DFT results

wurtzite AlN (space group P63mc), interstitial N, charge -2, spin 1/2, about Cs symmetry, nucleus: Al with 4 N at 1.75 to 1.92 Å, 1.75 Å from the atom with the most spin by PBEsol on HSE06 geometries (remark: this charge is never the stable one; the isotropic part lacks core polarization) -> ²⁷Al isotropic hyperfine coupling constant -14.3 MHz, axial hyperfine coupling constant b of ²⁷Al with A∥ = a + 2b 2.48 MHz
cyclo[CH(CH(CH3)2)CH2CH2CH(CH3)CH2CH2] adsorbed on Ru(10-15) by detailed balance with unit sticking on optB88-vdW//rev-vdW-DF2 (remark: the same calculation in rev-vdW-DF2 missed its lab check on binding energies) -> common logarithm of the desorption rate coefficient k_des in s⁻¹ at 200 °C 1.9, common logarithm of the desorption rate coefficient k_des in s⁻¹ at 300 °C 4.6, common logarithm of the desorption rate coefficient k_des in s⁻¹ at 400 °C 6.4
amorphous In-Ga-Zn oxide (In:Ga:Zn = 2:1:3), 36 Zn atoms, defect-free, quenched sample 1 by r2SCAN meta-GGA (remark: not checked against measurements; a learned potential made the glass) -> one-sigma scatter of initial-state 1s BE shifts among Zn atoms 0.38 eV, minimum initial-state Zn 1s binding energy shift relative to the mean -0.83 eV, highest initial-state Zn 1s core-level shift (CLS) with respect to the atoms' mean binding energy 1.25 eV
bare (110)-oriented molybdenum surface, C atom (in C3H9Si; bonded to 3 H and Si, and to Mo of the surface; one of 2 alike) of the adsorbed product of the step SiHMe3 → SiMe3* + H*, coverage 0.89 per nm² by RPBE ΔSCF on r2SCAN+rVV10 geometries (remark: not checked against measurements; the product may have lower forms) -> core-level C 1s binding-energy shift (relative to C bonded to 3 H and Si in gaseous SiHMe3, after adding the adsorbate-free surface's work function) -1.51 eV
a-InGaZnO4, O atom (of a hydroxyl; neighbours Zn at 1.92 Å (which has 3 O), Zn at 2.15 Å (5 O), In at 2.18 Å (7 O); H at 0.989 Å; 0.99 Å from the defect) at interstitial H (charge -1; as a hydroxyl; nearest metals Zn at 2.5 Å, Zn at 2.6 Å, In at 2.6 Å, In at 2.8 Å and Ga at 2.9 Å) by HSE06 ΔSCF on r2SCAN geometries (remark: a learned potential made the glass; metals trap two of the electrons, and in HSE06 such forms are almost never as stable as charge +1; includes a lasting rearrangement of the glass; without the cell's charged background, about 0.2 eV higher per unit of positive charge) -> E_B(O 1s) − ⟨E_B(O 1s, defect-free film)⟩ 0.61 eV
β-gallium(III) oxide, Hg_Ga, in its lowest form at each charge by HSE06 hybrid DFT (remark: the supercell may bias an open shell's anisotropy; not checked against measurements) -> formation energy sensitivity to equibiaxial tensile strain in the (001) plane for the defect with charge 0, ∂E_form/∂ε -194 meV/%, formation energy change per unit tensile strain under [100] uniaxial stress, defect charge 0 -17 meV/%
gaseous 1-methylcyclopentadiene (MeCpH), C atom (bonded to 3 H and C), isolated molecule by RPBE ΔSCF on r2SCAN+rVV10 geometries -> C 1s binding energy (referenced to the vacuum level, calibrated to one measured line) 290.66 eV, E_B(C 1s) − E_B(C 1s of C bonded to 4 H in gas-phase CH4) -0.18 eV
reaction SiF* + H* → HF* + Si* on Ni/Si-terminated NiSi(111) by optB88-vdW//rev-vdW-DF2 (remark: the same calculation in rev-vdW-DF2 missed its lab check) -> activation barrier from reactants adsorbed at infinite separation 2.26 eV
perovskite-structured BaTiO3 with 1 vacancy on the Ba sublattice and 1 on the O sublattice per 8 f.u., lowest arrangement found, stress-free, space group Cm, pseudocubic axes a ≤ b ≤ c by r2SCAN+rVV10 (remark: not checked against measurements; includes local shifts around the defects) -> mean Ti polar displacement ⟨u_a⟩ 0.036 Å, mean Ti polar displacement along the b axis 0.036 Å, avg. Ti polar shift ∥ c 0.135 Å
the reaction MoO2Cl2* → MoO2Cl* + Cl* on Si-terminated tetragonal MoSi2(112) precovered with 16.9 Si per nm², 1.24 nm² cell by harmonic transition-state theory on rev-vdW-DF2 (remark: this method missed its lab check on clean surfaces' barriers; the surface itself rearranges; the layer rearranges into a lower form than its reference; the layer has a lower arrangement that the search missed; counts from the reactant's rearranged layer; may be too fast, as any rise to the separated fragments isn't counted) -> log10 of the rate constant of the forward reaction in s⁻¹ at 200 °C 9.1, log10 of the rate constant of the forward reaction in s⁻¹ at 300 °C 9.7, log10 of the rate constant of the forward reaction in s⁻¹ at 400 °C 10.1
gas-phase SiH2Cl2 activation by Ni(PF3)3 through oxidative addition to yield NiH(SiHCl2)(PF3)3 by collision-limit rate theory on ωB97M-V//ωB97X-D3(BJ) (remark: this method missed its lab check on rates; no saddle was found, and the real rate may be far lower; may be far slower at low pressure; the bond is only partly broken in the product) -> log10 of an upper limit on the rate constant (cm³ molecule⁻¹ s⁻¹) at 100 °C in the high-pressure limit -9.6, log10 of an upper limit on the rate constant (cm³ molecule⁻¹ s⁻¹) at 200 °C in the high-pressure limit -9.6, log10 of an upper limit on the rate constant (cm³ molecule⁻¹ s⁻¹) at 300 °C in the high-pressure limit -9.8, log10 of an upper limit on the rate constant (cm³ molecule⁻¹ s⁻¹) at 400 °C in the high-pressure limit -10.4
gas-phase reaction AlBr3(NH3) → AlBr3 + NH3 by a collision-limit estimate on ωB97M-V//PBE0-D3(BJ) (remark: not checked against measurements) -> log10 of an upper bound on the high-pressure rate constant in s⁻¹ at 200 °C 0.7, log10 of an upper bound on the high-pressure rate constant in s⁻¹ at 300 °C 3.6, log10 of an upper bound on the high-pressure rate constant in s⁻¹ at 400 °C 5.6
fluorinated monoclinic HfO2(-111) surface (18.3 F/nm²), O atom (bonded to C, and to Hf of the surface) of intact adsorbed Mo(CO)6, coverage 0.76 per nm² by r2SCAN+rVV10 (remark: the surface is metastable, as it has a lower form; a bond of the surface opens) -> d_O-C 1.16 Å, length of the O-Hf bond to the substrate 2.44 Å, height above the topmost non-hydrogen atom of the adsorbate-free surface 0.2 Å
a-In–Ga–Zn–O with cation ratio In:Ga:Zn = 1:3:6, O atom (bonded to 1 Ga and 2 Zn; 3.48 Å from the defect) at an O vacancy (charge +2; the missing O was bonded to 1 Ga and 3 Zn; nearest metals Zn at 2.1 Å, Ga at 2.3 Å, Zn at 2.5 Å, Zn at 2.6 Å and Zn at 3.1 Å) by r2SCAN meta-GGA (remark: not checked against measurements; a learned potential made the glass; includes a lasting rearrangement of the glass; without the cell's charged background, about 0.2 eV higher per unit of positive charge; with the core hole its sign may differ) -> O 1s XPS binding energy shift (initial-state approximation) referenced to the mean of all O sites in the defect-free film 0.27 eV, initial-state O 1s core-level shift (CLS) from the same atom's binding energy in the pristine structure 0.25 eV
titanium mononitride (TiN) (space group Fm-3m), interstitial fluorine diffusion, under 1 bar of F2, as if the solution stayed dilute and no compound formed by PBEsol + harmonic transition-state theory on rescaled r2SCAN geometries and vibrations (remark: not checked against measurements) -> log₁₀[Φ/(atoms m⁻¹ s⁻¹)] at 100 °C -35.3, log₁₀[Φ/(atoms m⁻¹ s⁻¹)] at 400 °C -11.5, log₁₀[Φ/(atoms m⁻¹ s⁻¹)] at 800 °C -0.3
the gas-phase dissociation AlClBr2 → AlClBr + Br by CCSD(T)//ωB97X-D3(BJ) (remark: not checked against measurements) -> bond dissociation energy D_0 4.22 eV
the gas-phase dissociative electron attachment e⁻ + ZnEt(NEt2) → Zn(NEt2)⁻ + C2H5 by r2SCAN-D4//ωB97X-D3(BJ) (remark: not checked against measurements) -> thermodynamic threshold (T = 0 K) 1.52 eV
gaseous Sn(OMe)4, name: tetramethoxotin by ωB97M-V without VV10//ωB97X-D3(BJ) (remark: not checked against measurements) -> orientationally averaged static electronic polarizability 15.3 Å^3
reaction Cu(hfac)2* → Cu(CF3C(O)CC(CF3)O)(hfac)* + H* on Al-terminated θ-CuAl2(001) precovered with 3.8 C2H5 per nm², 1.83 nm² cell, hfac: hexafluoroacetylacetonate by harmonic transition-state theory on optB88-vdW//rev-vdW-DF2 (remark: the same calculation in rev-vdW-DF2 missed its lab check on clean surfaces' barriers; the surface itself rearranges; the barrier may be too high, as the path starts above the reactants' lowest state; the layer rearranges into a higher form than its reference, and a lower one may exist; may be too fast, as any rise to the separated fragments isn't counted) -> log10 of the rate constant of the forward reaction in s⁻¹ at 200 °C -12.0, log10 of the rate constant of the forward reaction in s⁻¹ at 300 °C -7.5, log10 of the rate constant of the forward reaction in s⁻¹ at 400 °C -4.4
carbon (C) (space group Fd-3m), recoiling C atom, bonded to 4 C, 184-atom cell at 0 K, kicked along [-1 -0.32 -0.49], 54° from pointing at a bonded neighbour, on a line that passes 0.4 Å from the C atom 2.9 Å ahead, one trajectory after a recoil of 42.8 eV by r2SCAN meta-GGA (remark: not checked against measurements; run without spin, though a magnetic state lies lower) -> stored energy of the relaxed damage 20.67 eV
α-cristobalite SiO2(101) at a single-silanol coverage of 4.9 groups/nm², etch step (*O)SiF3 + H2S(g) → *OH + SiF3(SH)(g) (H2S breaking the last Si-O back bond; once the site has reacted with 2 HF), 1.63 nm² cell by r2SCAN+rVV10 -> Si-S distance at the transition state (a bond that the reaction forms) 2.33 Å, O-H distance at the transition state (a bond that the reaction forms) 1.18 Å, scissile S–H bond length in the transition structure 1.70 Å, scissile Si–O bond length in the transition structure 1.80 Å, lower limit of the transition-state imaginary vibrational frequency 867 1/cm
alpha-titanium, Sb_Ti by RPBE (remark: the same calculation in PBEsol missed its lab check) -> algebraically smallest eigenvalue of P_ij, the elastic dipole tensor (positive if the crystal expands) 1.2 eV, second-largest principal component of the elastic dipole tensor (positive if the defect expands the lattice) 1.2 eV, largest eigenvalue of the defect force-dipole tensor (positive when the defect expands the lattice) 3.2 eV
amorphous gallium zinc oxide with an atomic Ga:Zn ratio of 5:1, Ga atom (bonded to 5 O; 3.97 Å from the defect) at interstitial H (charge +1; as a hydroxyl; nearest metals Zn at 2.4 Å, Ga at 2.6 Å, Ga at 2.6 Å, Zn at 2.8 Å and Zn at 2.8 Å) by r2SCAN meta-GGA (remark: such values missed their lab check; a learned potential made the glass) -> ⁷¹Ga C_Q 23.2 MHz, quadrupole asymmetry parameter η 0.35
3C-silicon carbide (space group F-43m), Ba_C by r2SCAN with HSE06 band edges (remark: an unsure finite-size correction; such peaks were too low in GaN) -> luminescence band maximum for radiative capture of an electron by the defect with charge +3 0.97 eV